Formula & Symmetry & Case & Functional & Remark & Result \\
\hline
SrCu2Si2 & I4/mmm & (100) surface, 4.1 Å film & hybrid DFT (HSE06) & - & density of states within about 0.2 eV of the Fermi level 0.554 states/eV per atom \\
PtRhScY & P4mm, tetragonal & (110) face, 7.0 Å slab & DFT-LDA & doubtful & density of states within about 0.2 eV of the Fermi level 0.676 states/eV per atom \\
Se$_6$TaTiZr & R3, rhombohedral & 2D slab, 1-layer slab & DFT-LDA & doubtful & density of states within about 0.2 eV of the Fermi level 0.475 states/eV per atom \\
Zr3Ru2NiGa3 & P-62m & - & optPBE-vdW & - & density of states within about 0.2 eV of the Fermi level 0.660 states/eV per atom \\
URh2Ge2 & P4/nmm & (100) surface, 4.1 Å film & HSE03 & not the ground state & density of states within about 0.2 eV of the Fermi level 0.307 states/eV per atom; spin polarisation near the Fermi level 8.46 %; largest spin moment on one atom 1.939 μB \\
CoMoNi$_2$Si$_5$ & Imm2, orthorhombic & - & hybrid DFT (HSE06) & - & density of states within about 0.2 eV of the Fermi level 0.326 states/eV per atom \\
C$_3$SiTa$_2$W$_2$ & C2/m, monoclinic & (010) face, 4.6 Å slab & hybrid DFT (HSE06) & - & density of states within about 0.2 eV of the Fermi level 0.285 states/eV per atom \\
GaNi$_2$Ti & P4/mmm, tetragonal & - & HSE12+SOC & - & density of states within about 0.2 eV of the Fermi level 0.414 states/eV per atom; mean Fermi velocity 4.099 10⁵ m/s \\
Cu$_4$Ni$_2$Y & - & (101) thin film, film thickness ~8 Å, plane indexed on the ordered lattice, Ag replacing the outermost Cu atoms & MS-PBEl & - & density of states within about 0.2 eV of the Fermi level 0.582 states/eV per atom \\
VCr8 & I4/mmm & (110) surface, 12.0 Å film & DFT-LDA & - & density of states within about 0.2 eV of the Fermi level 0.810 states/eV per atom \\
CaMg$_2$Y$_3$ & P4/mmm, tetragonal & - & DFT (PBEsol) & - & density of states within about 0.2 eV of the Fermi level 1.311 states/eV per atom; shear modulus (Hill average) 20.15 GPa; Young's modulus (Hill average) 50.58 GPa; elastic constant C11 52.21 GPa; elastic constant C12 28.56 GPa; elastic constant C13 27.51 GPa \\
InZr$_5$ & Cmmm, orthorhombic & (100) face, 6.6 Å slab & hybrid DFT (HSE06) & - & density of states within about 0.2 eV of the Fermi level 0.926 states/eV per atom \\
InMg$_5$ & R32, rhombohedral & (10-10) face, 7.9 Å slab & WC & - & density of states within about 0.2 eV of the Fermi level 0.452 states/eV per atom \\
Fe$_4$NiPt$_4$ & I4/mmm, tetragonal & - & DFT-LDA & - & density of states within about 0.2 eV of the Fermi level 1.084 states/eV per atom; spin polarisation near the Fermi level -49.18 %; largest spin moment on one atom 2.818 μB \\
Cu$_3$Si & P6$_3$/mmc, hexagonal & - & hybrid DFT (HSE06) & - & density of states within about 0.2 eV of the Fermi level 0.208 states/eV per atom \\
Ti4TaAl5 & P2/m & (110) surface, 5.2 Å film & DFT (PBEsol) & - & density of states within about 0.2 eV of the Fermi level 1.354 states/eV per atom \\
Ca$_2$GeZn$_3$ & Pmc2$_1$, orthorhombic & (110) face, 11.4 Å slab & HISS & - & density of states within about 0.2 eV of the Fermi level 0.316 states/eV per atom \\
HfZrZn4 & - & (100) film, about 8 Å thick ({11-20} on the underlying hexagonal axes) & optB88-vdW & - & density of states within about 0.2 eV of the Fermi level 1.029 states/eV per atom \\
La2CrAl3 & P63/mmc & (10-10) surface, 4.9 Å film & hybrid DFT (HSE06) & - & density of states within about 0.2 eV of the Fermi level 0.630 states/eV per atom; spin polarisation near the Fermi level -0.79 %; largest spin moment on one atom 3.909 μB \\
BaAg4Zn4 & I4/m & (101) surface, 8.1 Å film & DFT (PBEsol) & - & density of states within about 0.2 eV of the Fermi level 0.410 states/eV per atom \\
Si$_3$VW$_4$ & I4/mcm, tetragonal & (101) face, 10.7 Å slab & hybrid DFT (HSE06) & - & density of states within about 0.2 eV of the Fermi level 0.498 states/eV per atom \\
AlGaN$_2$Sc$_4$ & P-6m2, hexagonal & (11-20) face, 8.0 Å slab & hybrid DFT (HSE06) & - & density of states within about 0.2 eV of the Fermi level 0.450 states/eV per atom \\
Bi$_3$Se$_4$ & R-3m, rhombohedral & 2D slab, 2 monolayers & rev-vdW-DF2 & - & density of states within about 0.2 eV of the Fermi level 0.368 states/eV per atom \\
MoCr & Cmmm & - & DFT (r2SCAN) & - & density of states within about 0.2 eV of the Fermi level 0.679 states/eV per atom; mean Fermi velocity 6.077 10⁵ m/s \\